Calculated properties

MACE-MPA-0 (machine-learned potential) run on ordered Hf0.5Zr0.5Zn(110) surface in P4mm, no. 99, 6.5 Å thin film finished: surface energy = 1.36 J/m2
GGA-PBE run on ordered PtGe0.5Si0.5(100) surface in Pmn2_1, no. 31, 5.5 Å thin film finished: mean distance to the nearest neighbour = 2.428 Å, distance between the film's outermost nuclei = 3.833 Å, shortest distance between two atoms = 2.387 Å
GGA-PBE run on intermetallic PtAuSn8(010) surface in C222, no. 21, 11.8 Å thin film (remark: doubtful) finished: density of states within about 0.2 eV of the Fermi level = 0.445 states/eV per atom
GGA-PBEsol run on CaZn5O6 in P3m1, neutral Zn vacancy (site 4 of 5), 36-atom cell finished: mean outward shift of the defect site's first shell of neighbours = 0.305 Å, largest shift of a host atom = 0.313 Å
PBEsol+D3 run on ordered Ga0.5Al0.5P(100) surface in P-4m2, no. 115, 9.7 Å thin film finished: electron affinity = 4.59 eV
GGA-PBE run on tungsten molybdenum silicide W2MoSi6 in C222, no. 21, (001) surface plane, 19.8 Å thin film finished: work function = 4.36 eV
GGA-PBE run on ordered InAs0.5Sb0.5 in P3m1, no. 156, biaxially strained by +1% in the (0001) plane finished: lattice constant a = 4.571 Å, lattice constant c = 7.413 Å
SevenNet-0 (machine-learned potential) run on ordered Ga0.5Al0.5Sb(11-20) surface in R3m, no. 160, 8.6 Å thin film finished: surface energy = 0.40 J/m2
PET-OMat-S (machine-learned potential) run on intermetallic RuCoCu2 in P3m1, no. 156 finished: elastic constant C44 = 59.65 GPa, Poisson's ratio (Hill average) = 0.304, longitudinal speed of sound in a polycrystal = 5.275 km/s, transverse speed of sound in a polycrystal = 2.797 km/s, elastic Debye temperature = 403.2 K
rev-vdW-DF2 run on 1T-titanium(IV) selenide in P-3m1, no. 164, Zr_Ti defect, substituted fraction x = 1/9 finished: density of states within about 0.4 eV of the Fermi level = 0.357 states/eV per atom
vdW-DF2 run on intermetallic CoPdNi(11-20) surface in P3m1, no. 156, 7.8 Å thin film finished: density of states within about 0.2 eV of the Fermi level = 1.146 states/eV per atom, spin polarisation near the Fermi level = -75.10 %, largest spin moment on one atom = 2.006 μB
r²SCAN run on antifluorite dirubidium selenide(110) surface, 17.2 Å thin film finished: ionization potential = 3.48 eV
GGA-PBE run on barium zirconium tantalum oxide Ba2ZrTaO6 in Fm-3m, no. 225 finished: volume = 14.6 Å³/atom
GGA-PBEsol run on ordered Cd0.5Hg0.5S(11-20) surface in P3m1, no. 156, 6.2 Å thin film finished: surface energy = 0.32 J/m2
GFN1-xTB (tight binding) run on bcc columbium, neutral V_Nb defect, pure-element reservoirs, 32-atom supercell finished: formation energy = 0.59 eV [observed: Nb (bcc, Im-3m): vacancy formation energy 2.65 eV]
GGA-PBEsol run on cubic cadmium(II) telluride(110) surface, 9.2 Å thin film finished: mean distance to the nearest neighbour = 2.765 Å, distance between the film's outermost nuclei = 7.370 Å, shortest distance between two atoms = 2.759 Å
PET-OMat-S (machine-learned potential) run on Au9HgSn2 in C2 finished: formation energy = -0.03 eV/atom
GGA-PBEsol run on ordered Ga0.8Al0.2As(010) surface in Cm, no. 8, 8.0 Å thin film (remark: doubtful: it includes the strain energy of another functional's geometry) finished: surface energy = 0.72 J/m2
vdW-DF2 run on Zn4GeSiO8 in I-4, neutral Si interstitial, 28-atom cell finished: computed widest gap near the Fermi level = 2.380 eV, computed gap between filled and empty levels = 2.380 eV
vdW-DF-cx run on intermetallic Ni3Al4(001) surface in C2/m, no. 12, 13.6 Å thin film finished: work function = 4.16 eV
MACE-MPA-0 (machine-learned potential) run on As1 Bi1 In12 P6 Sb4 in Cm, no. 8 finished: volume = 30.9 Å³/atom
r2SCAN+rVV10 run on wurtzite magnesium monoxide, N_O defect, 6.25% N doping finished: net spin moment of the cell = 1 μB, largest spin moment on one atom = 0.615 μB
PET-MAD-S 1.6+D3(BJ) (machine-learned potential) run on niobium monophosphide(110) surface in I4_1md, no. 109, 7.0 Å thin film finished: surface energy = 2.63 J/m2
rev-vdW-DF2 run on Ga1 In3 S1 Se3 in Cm, no. 8, 2D form, 2-layer-thick film (remark: doubtful) finished: ionization potential = 5.86 eV